DFT results

We ran rev-vdW-DF2 on a sheet of tungsten sulfide selenide (C2/m, No. 12) (layer count 2) and found that its ionization potential is 5.24 eV. We ran DFT (PBEsol) on a sheet of ZrSn2S6 and found that its ionization potential is 6.59 eV. We ran HSE06@PBE on a sheet of Sn3HfSe8 (P-3m1, No. 164) (layer count 2) and found that its ionization potential is 6.42 eV. When a (100)-oriented surface of t-hafnium(IV) oxide (9.0 Å thick) is calculated with PW91, the ionization potential is 4.98 eV. We ran DFT (r2SCAN) on a (11-20)-oriented surface of ordered Mg0.5Cd0.5Se (R3m, No. 160) (10.8 Å thick) and found that its ionization potential is 6.19 eV. We ran DFT (PBEsol) on a (110)-oriented surface of ordered Mg0.6Zn0.4O (I4/mmm, No. 139) (6.4 Å thick) and found that its ionization potential is 4.72 eV. When a (010)-oriented surface of AlIn2P2As (Cm, No. 8) (4.1 Å thick) is calculated with SCAN, the ionization potential is 5.72 eV. When a sheet of ordered W0.5Mo0.5Te2 (Pmma, No. 51) (layer count 3) is calculated with rev-vdW-DF2, the ionization potential is 4.83 eV. When a (100)-oriented surface of LiP5 (Pna21, No. 33) (5.3 Å thick) is calculated with DFT (PBEsol), the ionization potential is 4.58 eV. We ran HSE06@PBE on a (10-10)-oriented surface of α-trilithium nitride (12.5 Å thick) and found that its ionization potential is 3.61 eV. When a sheet of ordered GaTe0.25Se0.75 (Cm, No. 8) (layer count 2) is calculated with DFT-LDA, the ionization potential is 5.38 eV. When a (10-10)-oriented surface of indium mononitride (9.2 Å thick) is calculated with HSEsol, the ionization potential is 5.77 eV. We ran HSE06@PBE on a neutral Se monovacancy (V_Se) in a sheet of ordered In0.5Ga0.5Se0.5Te0.5 (36-atom supercell) (remark: doubtful) and found that its ionization potential is 5.22 eV. When a (100)-oriented surface of Ga3As2Sb (I-4m2, No. 119) (8.2 Å thick) is calculated with hybrid DFT (HSE06), the ionization potential is 5.04 eV. When a (11-20)-oriented surface of ordered ZnS0.5Se0.5 (R3m, No. 160) (5.8 Å thick) is calculated with DFT (PBEsol), the ionization potential is 5.82 eV. We ran rev-vdW-DF2 on a sheet of SnPbO2 (Imma, No. 74) (layer count 2) and found that its ionization potential is 4.48 eV. We ran PBE+D3 on a (110)-oriented surface of rock-salt barium monotelluride (5.0 Å thick) and found that its ionization potential is 3.87 eV. When BaTe (cubic, Fm-3m) is measured, the ionisation energy is 4.8 eV (298 K, photoelectric threshold). We ran PBE+D3(BJ) on a sheet of SnSSe (P2/m) (2 layers) and found that its ionization potential is 6.08 eV. When a (111)-oriented surface of antifluorite dimagnesium germanide (11.0 Å thick) is calculated with DFT (PBEsol), the ionization potential is 3.33 eV. When a (010)-oriented surface of lutetium orthotantalate (Pc, No. 7) (5.0 Å thick) is calculated with DFT-LDA, the ionization potential is 7.76 eV. We ran PBE0@PBE on a (111)-oriented surface of trimagnesium diphosphide (Pn-3m, No. 224) (13.9 Å thick) and found that its ionization potential is 5.00 eV. We ran SCAN on a (11-20)-oriented surface of ordered Mg0.5Zn0.5S0.5Se0.5 (P3m1, No. 156) (8.1 Å thick) and found that its ionization potential is 6.40 eV. When a (10-10)-oriented surface of wurtzite cadmium(II) telluride (P63mc, No. 186) (12.1 Å thick) is calculated with DFT (PBE), the ionization potential is 5.30 eV. As measured, CdTe (F-43m) has an ionisation energy of 5.7 eV. We ran BLYP on a (100)-oriented surface of titanium orthosilicate (Cmmm, No. 65) (9.4 Å thick) and found that its ionization potential is 7.19 eV.